Computed values

PBEsol+DMFT gives VAg4 (Fmmm) a largest screened d-shell local moment in the paramagnetic phase of 2.448 μ_B and a highest instantaneous on-site magnetic moment of the d electrons of 2.929 μ_B.
PBEsol+DMFT predicts that Ti4N (#221) has a largest screened d-shell local moment in the paramagnetic phase of 0.369 μ_B, a highest instantaneous on-site magnetic moment of the d electrons of 1.717 μ_B and a quasiparticle mass enhancement factor m*/m_b of 1.278.
PBEsol+DMFT gives Ir4NiSi2 (R-3m) (+4.5% biaxial strain in the (0001) plane) a largest screened d-shell local moment in the paramagnetic phase of 0.254 μ_B, a highest instantaneous on-site magnetic moment of the d electrons of 1.050 μ_B and a quasiparticle mass enhancement factor m*/m_b of 1.293.
PBEsol+DMFT gives MnGa2S4 (I-4) (-3% biaxial strain in the (001) plane) a largest screened d-shell local moment in the paramagnetic phase of 4.765 μ_B and a highest instantaneous on-site magnetic moment of the d electrons of 4.790 μ_B.